CGe₃Sn₂ (space group P3m1) was studied in DFT-LDA, where its density of states within about 0.2 eV of the Fermi energy equals 0.137 states/eV per atom.
Within HSE12, Ti2AgAl3 (space group Cmmm) (+1.5% biaxial strain in the (010) plane) is found to have a density of states within about 0.2 eV of the Fermi energy of 0.238 states/eV per atom, a strain energy per atom of 4.726 meV atom⁻¹ and a mean biaxial stress (tension positive) of 3.057 GPa.
Within OFR2, GaLa₂Ni (space group Amm2) (on the lattice of La2PtGa) is found to have a density of states within about 0.2 eV of the Fermi energy of 1.242 states/eV per atom and a ⟨vF⟩ of 1.909 10⁵ m/s.
Within r2SCAN meta-GGA, CrGaRu₂ (space group Fm3̄m) (on the lattice of CrMn2Ga) (remark: doubtful) is found to have a density of states within about 0.2 eV of the Fermi energy of 1.216 states/eV per atom, a ⟨vF⟩ of 2.147 10⁵ m/s, a spin polarization near the Fermi level of 64.36 % and a maximum local spin moment of 2.735 μB.